{"compound": "bare Co(0001) slab", "system": "surface Co atom (bonded to 9 Co, and to W of the adsorbate; 0.2 Å below the adsorbate-free surface's top heavy atom) beside reacted WCl6 (split into Cl4W (on Co) and 2 × Cl (on Co)), coverage = 1.19/nm2", "method": "r2SCAN ΔSCF on r2SCAN+rVV10 geometries", "remark": "its lab check passed, but had no case like this; its calibration, in a metal, may not carry over; other products may be lower; about the mean of a spin-split line", "Co 2p3/2 binding energy (referenced to the Fermi level, calibrated to one measured line) [eV]": 778.67}
{"compound": "Si on C's site near the interface of SiO2 on 4H-SiC(1-100)", "system": "0.7 Å into the 4H-SiC from interface 1, at a site bonded to 4 Si", "method": "HSE06", "remark": "one site in one model; one charge is only metastable; includes a wider rearrangement of the stack; this method missed its lab check", "thermodynamic charge-state transition energy (+3/+2) measured from the valence band top of amorphous SiO2 [eV]": 1.88, "(+3/+2) charge transition level below the CBM of amorphous SiO2 [eV]": 5.59}
{"compound": "HZO (HfZrO4)", "space_group": "No. 7", "system": "hafnium-site lanthanum, polar orthorhombic phase, Hf and Zr in alternate (001) planes, charge +2, spin 3/2, about C1 symmetry, nucleus: Zr with 7 O at 2.03 to 2.28 Å, 8.26 Å from the atom with the most spin", "method": "HSE06", "remark": "a lower, rearranged state exists; the defect's images may have set the spin's place", "quadrupole interaction constant eQV_zz/h for zirconium-91 [MHz]": 23.4, "quadrupolar asymmetry parameter η_Q": 0.63, "∫(ρ↑ − ρ↓) dV over the atom's Voronoi cell [electrons]": 0.008, "PAW-sphere s spin population of the atom [electrons]": 0.002, "N_p↑ − N_p↓ in the atom's PAW sphere [electrons]": 0.003, "integrated d spin density inside the atomic PAW sphere [electrons]": 0.002}
{"compound": "InAl3As4", "space_group": "P-43m", "system": "interstitial B, an ordered alloy", "method": "DD-RSH-CAM", "remark": "a lower state may be missing; this method missed its lab check", "transition level (-/+) above E_v [eV]": 1.50, "transition level (-/+) below E_c [eV]": 0.76}
{"compound": "amorphous Ga-Zn oxide (Ga:Zn = 1:2)", "system": "O atom (bonded to 4 Zn at 1.95 to 2.00 Å), defect-free, quenched sample 5", "method": "r2SCAN", "remark": "such values missed their lab check; a learned potential made the glass", "¹⁷O NMR quadrupolar coupling parameter C_Q [MHz]": -1.28, "η_Q": 0.85}
{"compound": "V_Ge near the Al2O3/Ge(001) interface", "system": "0.6 Å into the Ge from interface 1, the upper (001) face of Ge against Al2O3, at a site bonded to 2 Ge + 2 O", "method": "HSE06", "remark": "one site in one model; the carrier is trapped on other atoms nearby; its rebonding leaves an atom further out short of a bond; this method missed its lab check", "isotropic HFCC (73Ge) of the atom with the largest spin population, charge state -1 [MHz]": -8.8}
{"compound": "amorphous gallium zinc oxide with an atomic Ga:Zn ratio of 5:1", "system": "O atom (bonded to 2 Ga and 1 Zn; 3.10 Å from the defect) at an O vacancy (charge +2; the missing O was bonded to 2 Ga and 2 Zn; nearest metals Ga at 2.2 Å, Ga at 2.4 Å, Zn at 2.5 Å, Zn at 2.8 Å and Ga at 3.4 Å)", "method": "LAK on r2SCAN geometries", "remark": "such values missed their lab check; a learned potential made the glass", "¹⁷O NMR quadrupolar coupling parameter C_Q [MHz]": 4.85}
{"compound": "the reaction CH4* → CH3* + H* on Al-terminated D023-ZrAl3(110)", "method": "rev-vdW-DF2", "remark": "not checked against measurements", "ΔE of reaction with adsorbates at infinite separation [eV]": 0.12}
{"compound": "amorphous InGaZnO4 of low density (5.24 g/cm³)", "system": "O vacancy holding one H (charge 0; as H on metal; the missing O was bonded to 1 In, 1 Ga and 1 Zn; nearest metals In at 1.5 Å, Ga at 1.8 Å, Zn at 2.2 Å, Zn at 3.4 Å and Zn at 3.5 Å)", "method": "LAK on r2SCAN geometries", "remark": "not checked against measurements; a learned potential made the glass; this form is never the stable one in HSE06", "standard deviation of the full EPR spectrum due to In, Ga and H hyperfine splittings [mT]": 92.3, "rms EPR linewidth ΔB_rms (whole pattern, In, Ga and H hyperfine structure, top-contributing nucleus left out) [mT]": 61.4, "spin participation number divided by the number of atoms in the cell (N ≈ 170)": 0.049}
{"compound": "fcc Al Σ9 (221)/[1-10] symmetric tilt GB with Hg substituted for Al", "system": "Hg boundary coverage Γ = 1/(0.48 nm²), extension normal to the boundary at 0 K with the in-plane lattice clamped, bicrystal with 80 sites, least width 5.6 Å and 14 Å between adjacent boundaries, its length with clean boundaries defining zero strain", "method": "r2SCAN", "remark": "a rearranged structure's, as it gave way in part first, so it may depend much on the loading steps", "Al–Al distance across the most strained bond at the point of maximum stress [Å]": 4.46, "radius of the largest void, to the nearest nucleus, at the highest stress [Å]": 2.6, "largest lateral relative displacement of neighbouring atom pairs at maximum stress [Å]": 1.1}
{"compound": "Pd2Al3", "space_group": "P-3m1", "system": "free-standing 2.06 nm thick (0001) film, 20 atomic layers, both faces Al-terminated and cut 1.02 Å above the next Pd layer, 300 K, current along [11-20], by projection on atomic spheres", "method": "r2SCAN", "relative contribution of atomic layer 7 from the top (palladium) to the ballistic conductance [%]": 10.2, "relative contribution of atomic layer 8 from the top (aluminum) to the ballistic conductance [%]": 1.8, "relative contribution of atomic layer 9 from the top (palladium) to the ballistic conductance [%]": 10.0, "relative contribution of atomic layer 10 from the top (aluminum) to the ballistic conductance [%]": 2.0}
{"compound": "clean Si0.5Ge0.5(100)-p(2×2) with buckled dimers", "system": "C atom (bonded to O and 2 C, and to Ge of the surface) of intact adsorbed acetylacetone (enol), coverage = 0.82/nm2", "method": "HSE06 ΔSCF on r2SCAN+rVV10 geometries", "remark": "one random arrangement of the alloy", "C 1s core ionization energy (relative to the vacuum level of the surface with no adsorbate, calibrated using one experimental peak) [eV]": 290.52}
{"compound": "Al2SiO5 on GaN(0001)", "system": "added S atom (bonded to 3 Ga at 2.23 to 2.26 Å; 0.6 Å into the GaN from the interface at the N face (000-1) of GaN) at an N dangling bond (backed by three Ga) with S in place of the N (charge +1; spin moment 1 μB; 0.6 Å into the GaN from the interface at the N face (000-1) of GaN) in a stack", "method": "HSE06", "remark": "one small model of the interface; its carriers may lie in a trap of the stack's own", "q_IAO(S) in the ground state [e]": -0.15}
{"compound": "H-terminated Si(110) (one H per surface Si atom)", "system": "etch step (*Si)(*SiH)2Si(OCH3) + HF(g) → (*Si)(*SiH)SiF(OCH3) + *SiH2 (HF breaking the Si-Si chain bond), supercell cross-section 1.25 nm²", "method": "transition-state theory on HSE06-D3(BJ)//r2SCAN+rVV10 with a CCSD(T) cluster correction", "remark": "r2SCAN+rVV10 missed its lab check on barriers", "log10 of the rate of passage through the TS in s⁻¹ per free site from the gas-phase reactant at 1 Torr and 25 °C": -27.5, "log10 of the rate of passage through the TS in s⁻¹ per free site from the gas-phase reactant at 1 Torr and 250 °C": -14.5, "log10 of the rate of passage through the TS in s⁻¹ per free site from the gas-phase reactant at 1 Torr and 600 °C": -7.5, "log base 10 of the per-second reaction rate constant of the adsorbed species at 25 °C": -21.5, "log base 10 of the per-second reaction rate constant of the adsorbed species at 250 °C": -6.9}
{"compound": "Au", "space_group": "Fm-3m", "system": "Ca migration by the vacancy mechanism, on Au's site, paired with a vacancy of Au", "method": "RPBE on r2SCAN geometries", "remark": "the same calculation in r2SCAN missed its lab check on differences between solutes", "activation energy of diffusion with equilibrium vacancies [eV]": 0.59, "extrinsic diffusion activation energy (fixed vacancy concentration) [eV]": 0.31}
{"compound": "BAs (F-43m) with Te on 3.12% of the As sites (1.1×10²¹ cm⁻³)", "system": "periodic array of neutral dopants, at the undoped r2SCAN lattice, no spin-orbit coupling", "method": "LAK on r2SCAN geometries", "remark": "not checked against measurements", "zone-folding-corrected Fermi velocity ratio v_F(doped)/v_F(undoped band)": 0.98, "unfolded spectral weight at the Fermi level [%]": 95, "Te-derived fraction of the band at the Fermi level E_F [%]": 8.2, "site-projected band weight at the Fermi surface (replaced atom, before doping) [%]": 1.8}
{"compound": "a shorted capacitor of wurtzite Zn0.67Mg0.33O (0001) between N-ended VN(111) electrodes", "system": "8 cation planes thick, ordered alloy with zigzag chains of the rarer cation, rock-salt VN strained to fit the film, abrupt single-domain model", "method": "r2SCAN+rVV10", "remark": "this method missed its lab check; an electrode reconstructed; includes any change in the interface's bonding", "switching-induced shift of the electron injection barrier (P away from minus toward the electrode) [eV]": -0.49, "λ_eff [Å]": -0.026}
{"compound": "AlN (10-10) slab with every top Al bonded to one OH and every top N to one H, after swapping 6.5 OH/nm² for Br", "system": "removal of one surface atom as AlBr3(g), 0.93 nm^2 surface supercell", "method": "RPBE//r2SCAN+rVV10", "remark": "not checked against measurements; an upper bound; the starting surface has a lower form", "energy required for removal at the least strongly held site found, any ligands being taken from the surface [eV]": 2.13}
{"compound": "single Mo adatom at a close-packed step on Mo(110) with 50% Cu in the edge row, at every other site", "method": "RPBE", "remark": "the same calculation in r2SCAN+rVV10 missed its lab check on barriers; the adatom is metastable, as it's lower once it enters or rearranges the surface; the added element's arrangement is assumed", "energy barrier for an adatom at the upper step edge to descend by exchange with a step-edge atom [eV]": 0.453, "Ehrlich–Schwoebel barrier for exchange (step-descent saddle energy minus terrace saddle energy) [eV]": 0.340}
{"compound": "amorphous In-Ga-Zn oxide (In:Ga:Zn = 1:3:2)", "system": "Zn atom (bonded to 5 O; 3.79 Å from the defect) at an O vacancy (charge 0; the missing O was bonded to 2 In, 1 Ga and 1 Zn; nearest metals In at 1.8 Å, Zn at 1.9 Å, In at 2.3 Å, Zn at 3.2 Å and Ga at 3.2 Å)", "method": "HSE06 on r2SCAN geometries", "remark": "such values missed their lab check; a learned potential made the glass; includes a lasting rearrangement of the glass", "electric quadrupole interaction constant C_Q(⁶⁷Zn) [MHz]": 27.9}
{"compound": "Ni(TMEDA)Cl2* + AlCl3* → Ni(TMEDA)Cl* + AlCl4* on Al-terminated NiAl(100)", "system": "tmeda: tetramethylethylenediamine", "method": "rev-vdW-DF2", "stretched Ni-Cl bond length in the TS geometry (bond breaking) [Å]": 3.27, "Cl–Al distance in the transition state, forming bond [Å]": 3.71, "imaginary frequency of the transition state (magnitude, rigid slab) [1/cm]": 48, "transition-state net Bader charge of the adsorbate [e]": -3.90, "ZPE correction to the forward barrier [eV]": -0.01}
{"compound": "zirconium diboride (ZrB2)", "space_group": "No. 191", "system": "Pd in solid solution, Δμ_i ≤ 0 and vacancy E_f ≥ 0 as the only bounds on the rich limits, no limits from other compounds", "method": "RPBE on r2SCAN geometries", "remark": "the same calculation in r2SCAN missed its lab check; may not be converged with the cell's size; this route is in doubt", "Q (V_Zr mechanism, equilibrium, Zr-rich, from the most stable site) [eV]": 11.50, "equilibrium activation energy Q for diffusion via Zr vacancies in the B-rich limit, measured from its lowest-energy site [eV]": 6.12}
{"compound": "amorphous solid Ti36Al24O40", "system": "liquid-quenched", "method": "r2SCAN on PBEsol geometries", "remark": "its elements have begun to separate, so it may depend on the cell's size; not fully relaxed; a learned potential made the glass", "total DOS per atom at the Fermi energy [states/(eV atom)]": 0.43}
{"compound": "CF2/W2N(001) (clean surface, tetragonal β-Mo2N-type phase)", "system": "molecular adsorption, coverage 0.68 nm⁻²", "method": "r2SCAN+rVV10", "remark": "the surface is metastable, as it has a lower form; at best metastable, as a reacted form is lower in r2SCAN+rVV10", "substrate deformation energy E_def,sub [eV]": 0.25, "adsorbate deformation energy [eV]": 0.04, "adsorbate-slab interaction energy, excluding deformation energies [eV]": -3.38, "E_ads,nl (nonlocal dispersion part of the adsorption energy) [eV]": -0.18, "ΔE_ZPE on adsorption [eV]": 0.07, "highest normal-mode wavenumber of the adsorbate in the harmonic approximation [1/cm]": 1160}
{"compound": "monoclinic hafnium oxide", "space_group": "No. 14", "system": "interstitial lithium paired with hafnium-site barium, charge 0, spin 1/2, about C1 symmetry, nucleus: Hf with 7 O at 1.96 to 2.30 Å, 2.3 Å from the atom with the most spin", "method": "HSE06", "remark": "this charge is never the stable one; the isotropic part lacks core polarization", "isotropic hyperfine coupling constant of ¹⁷⁷Hf [MHz]": -16.7, "¹⁷⁷Hf dipolar HFC A_dip (A∥ = A_iso + 2A_dip) [MHz]": -0.68}
{"compound": "(2×2) GaAs(100) capped by As dimers, one H per dimer", "system": "etch step *Ga + *AsH + HF(g) + NH3(g) → *Ga-F + *AsH-H + NH3(g) (HF splitting its H-F bond over Ga and AsH, with NH3 as the proton's relay), 1.28 nm^2 surface supercell", "method": "r2SCAN+rVV10", "remark": "the saddle covers only a later part of the step", "ZPE(TS) − ZPE(adsorbed state) [eV]": -0.10, "zero-point correction to the apparent activation barrier, measured from the separated reactants [eV]": 0.05}
{"compound": "beta-gallium oxide", "system": "oxygen vacancy paired with gallium-site lithium, charge +1, spin 1/2, on the Ga site with 4 O at a mean 1.84 Å and the O site with 3 Ga at a mean 1.91 Å, about C1 symmetry, nucleus: Ga with 4 O at 1.83 to 1.89 Å, 1.89 Å from the atom with the most spin", "method": "DD-PBE0 on HSE06 geometries", "∫(ρ↑ − ρ↓) dV over the atom's Voronoi cell [electrons]": -0.006}
{"compound": "W", "space_group": "Im-3m", "system": "step along [010] on the (100) surface, unreconstructed, one layer high, from the vicinal (301) surface with terraces 4.7 Å wide, for the W atom with 11 neighbours within 3.28 Å", "method": "PBEsol", "displacement Δz from the ideal bulk site along the outward normal of the vicinal surface [Å]": 0.00, "average relative bond-length change Δd/d_bulk [%]": -0.8, "centroid of the occupied d-projected DOS with respect to E_F [eV]": -2.60}
{"compound": "amorphous In-Ga-Zn oxide (In:Ga:Zn = 1:2:1)", "system": "Zn atom (bonded to 4 O at 1.94 to 2.01 Å), defect-free, quenched sample 5", "method": "r2SCAN", "remark": "such values missed their lab check; a learned potential made the glass; the sign means little, as η is near 1", "electric quadrupole interaction constant C_Q(⁶⁷Zn) [MHz]": -16.9, "η_Q": 0.91}
{"compound": "RuAl(110) slab, Al/Ru-terminated, with adsorbed atomic H", "method": "rev-vdW-DF2", "remark": "this method missed its lab check", "ΔE_f (vs. H2(g)) [eV]": -0.65}
{"compound": "dissociation of adsorbed SiH4 into SiH3* and H* on Si-terminated CoSi2(111) bearing 0.7 ⁱPr-DAD per nm²", "system": "1.49 nm² cell, iPr-dad: 1,4-diisopropyl-1,4-diazabutadiene", "method": "rev-vdW-DF2", "remark": "this method missed its lab check on clean surfaces' barriers; DFT didn't follow the whole path", "transition-state energy relative to the adsorbed reactant [eV]": 0.42, "reverse activation energy relative to the separately adsorbed products [eV]": 1.47, "TS energy vs. gas-phase reactant [eV]": 0.15}
{"compound": "amorphous In-Ga-Zn-O (In:Ga:Zn = 1:4:1)", "system": "O atom (bonded to 1 Ga and 2 Zn; 2.40 Å from the defect) at an O vacancy (charge 0; the missing O was bonded to 1 In, 1 Ga and 1 Zn; nearest metals In at 2.3 Å, Zn at 2.3 Å, Ga at 2.6 Å, Ga at 2.6 Å and Zn at 3.2 Å)", "method": "r2SCAN", "remark": "such values missed their lab check; a learned potential made the glass; it may ionize in a larger cell; includes a lasting rearrangement of the glass", "¹⁷O NMR quadrupolar coupling parameter C_Q [MHz]": 4.69, "η_Q": 0.30}